Na2ScCrO4 (space group P2/m), neutral O vacancy (3-fold site), 32-atom cell by AK13 => total magnetic moment per cell 12 Bohr magnetons, largest atomic spin magnetic moment 3.155 Bohr magnetons
CaPtF6 (space group R-3), substitutional Ga on the Pt site, 1 in 4 by GGA-PBEsol => total magnetic moment per cell 1 Bohr magnetons, largest atomic spin magnetic moment 0.143 Bohr magnetons
RbMnCl2Br (space group I4/mcm), neutral Cl vacancy, 30-atom cell by GGA-PBEsol (remark: doubtful) => total magnetic moment per cell 0.019 Bohr magnetons, largest atomic spin magnetic moment 4.176 Bohr magnetons
VSe2 (space group P-6m2), substitutional S on the Se site (site 1 of 4), 1 in 24 by HSE06+D3(BJ) => total magnetic moment per cell 12 Bohr magnetons, largest atomic spin magnetic moment 1.349 Bohr magnetons
BaMo6Te6 (space group P-6), substitutional Sb on the Mo site (site 1 of 2), 1 in 12 by r2SCAN+D3(BJ) => total magnetic moment per cell 0.993 Bohr magnetons, largest atomic spin magnetic moment 0.165 Bohr magnetons
wolframite-type ScNbO4 (space group P2/c), Mo substituting for Sc, 1 in 4 by r2SCAN+rVV10 => total magnetic moment per cell 3 Bohr magnetons, largest atomic spin magnetic moment 1.819 Bohr magnetons
MgAl2O4 (space group Cmcm), substitutional H on the O site (next to 4 Al), 1 in 40 by r2SCAN+D3(BJ)-ATM => total magnetic moment per cell 1 Bohr magnetons, largest atomic spin magnetic moment 0.098 Bohr magnetons
InGa6P5As2 (space group R3m), neutral Ga vacancy (site 1 of 6), 42-atom cell by r2SCAN+D3(BJ) (remark: doubtful: the moment doesn't fit the electron count, so bands are partly filled on this k-mesh) => total magnetic moment per cell 1.625 Bohr magnetons, largest atomic spin magnetic moment 0.293 Bohr magnetons
Cd5ZnS3Se3 (space group R3), neutral Cd vacancy (site 1 of 3), 24-atom cell by MS1 (remark: doubtful: the moment doesn't fit the electron count, so bands are partly filled on this k-mesh) => total magnetic moment per cell 1.583 Bohr magnetons, largest atomic spin magnetic moment 0.287 Bohr magnetons
ordered InSe0.5S0.5 (space group P3m1), substitutional As on the Se site (site 2 of 3), 1 in 9 by r2SCAN+rVV10 => total magnetic moment per cell 1 Bohr magnetons, largest atomic spin magnetic moment 0.292 Bohr magnetons
stannite-type Cu2CdGeTe4, substitutional Ti on the Cu site, 1 in 8 by r2SCAN+rVV10 (remark: doubtful: the moment doesn't fit the electron count, so bands are partly filled on this k-mesh) => total magnetic moment per cell 1.471 Bohr magnetons, largest atomic spin magnetic moment 1.362 Bohr magnetons
NiWO4 (space group P2/c), Y substituting for W, 1 in 4 by SOGGA (remark: not the ground state) => total magnetic moment per cell 5 Bohr magnetons, largest atomic spin magnetic moment 1.472 Bohr magnetons
PrTlMo2O8 (space group P4/nnc), W substituting for Mo, 1 in 4 by r2SCAN meta-GGA => total magnetic moment per cell 4 Bohr magnetons, largest atomic spin magnetic moment 1.828 Bohr magnetons
HfZrS4 (space group C2/c), neutral Zr vacancy, 36-atom cell by r2SCAN+D3(BJ) (remark: doubtful: the moment doesn't fit the electron count, so bands are partly filled on this k-mesh) => total magnetic moment per cell 1.016 Bohr magnetons, largest atomic spin magnetic moment 0.317 Bohr magnetons
cotunnite-type CaF2, substitutional Ga on the Ca site, 1 in 8 by GGA-PBEsol => total magnetic moment per cell 1 Bohr magnetons, largest atomic spin magnetic moment 0.285 Bohr magnetons
Cs2As3 (space group Fmmm), substitutional Sn on the As site (site 2 of 2), 1 in 18 by DFT-LDA (remark: doubtful: the moment doesn't fit the electron count, so bands are partly filled on this k-mesh) => total magnetic moment per cell 0.559 Bohr magnetons, largest atomic spin magnetic moment 0.198 Bohr magnetons
ordered In0.5Al0.5S (space group Pnma), neutral Al vacancy, 32-atom cell by r2SCAN+rVV10 => total magnetic moment per cell 1 Bohr magnetons, largest atomic spin magnetic moment 0.116 Bohr magnetons
CdO (space group P3m1), substitutional Al on the Cd site (site 2 of 6), 1 in 24 by GGA-PBEsol (remark: doubtful) => total magnetic moment per cell 0.378 Bohr magnetons, largest atomic spin magnetic moment 0.009 Bohr magnetons
ilmenite-type CdSnO3, substitutional Be on the Sn site, 1 in 8 by r2SCAN meta-GGA => total magnetic moment per cell 2 Bohr magnetons, largest atomic spin magnetic moment 0.540 Bohr magnetons
KCr3O8 (space group P-1), neutral Cr vacancy (6-fold site), 36-atom cell by r2SCAN+rVV10 => total magnetic moment per cell 3 Bohr magnetons, largest atomic spin magnetic moment 1.418 Bohr magnetons
W2CrSe4Te2 (space group P3m1), substitutional Bi on the Se site (site 1 of 4), 1 in 16 by v2-sregTM (remark: doubtful: the moment doesn't fit the electron count, so bands are partly filled on this k-mesh) => total magnetic moment per cell 9.659 Bohr magnetons, largest atomic spin magnetic moment 2.651 Bohr magnetons
LaYO3 (space group P-6m2), neutral Y vacancy, 30-atom cell by r2SCAN meta-GGA => total magnetic moment per cell 3 Bohr magnetons, largest atomic spin magnetic moment 0.251 Bohr magnetons
Ni2CuAl (space group R-3m), Si substituting for Al, 25% Si by r2SCAN meta-GGA (remark: doubtful) => total magnetic moment per cell 2.658 Bohr magnetons
1T-TiSe2, substitutional Re on the Ti site, 11.1% Re by GGA-PBEsol (remark: doubtful) => total magnetic moment per cell 0.518 Bohr magnetons, largest atomic spin magnetic moment 0.368 Bohr magnetons
CsAuS (space group Cmcm), substitutional P on the S site, 1 in 8 by r2SCAN meta-GGA => total magnetic moment per cell 1 Bohr magnetons, largest atomic spin magnetic moment 0.363 Bohr magnetons
InAl7P6As2 (space group Cm), S substituting for As (site 1 of 2), 1 in 4 by r2SCAN meta-GGA (remark: doubtful) => total magnetic moment per cell 0.334 Bohr magnetons, largest atomic spin magnetic moment 0.013 Bohr magnetons
BaNiO3 (space group P63mc), substitutional Ta on the Ni site, 1 in 6 by GGA-PBEsol => total magnetic moment per cell 1 Bohr magnetons, largest atomic spin magnetic moment 0.623 Bohr magnetons
Zr2TiMnS6 (space group R3), neutral Zr vacancy (site 1 of 2), 30-atom cell by HSE06 hybrid DFT (remark: doubtful) => total magnetic moment per cell 13 Bohr magnetons, largest atomic spin magnetic moment 4.359 Bohr magnetons
LiTl2GaF6 (space group P-3m1), neutral Tl vacancy, 30-atom cell by TASK => total magnetic moment per cell 1 Bohr magnetons, largest atomic spin magnetic moment 0.500 Bohr magnetons
Sr2SnO4 (space group P42/ncm), Re substituting for Sn, 1 in 4 by AM05 => total magnetic moment per cell 3.002 Bohr magnetons, largest atomic spin magnetic moment 2.226 Bohr magnetons
Tl3OAt (space group P63/mmc), neutral interstitial At, 30-atom cell by GGA-PBEsol => total magnetic moment per cell 0.995 Bohr magnetons, largest atomic spin magnetic moment 0.224 Bohr magnetons
Ca2VO3 (space group C2/m), substitutional Zr on the vanadium site, 1 in 8 by r2SCAN meta-GGA => total magnetic moment per cell 1 Bohr magnetons, largest atomic spin magnetic moment 2.323 Bohr magnetons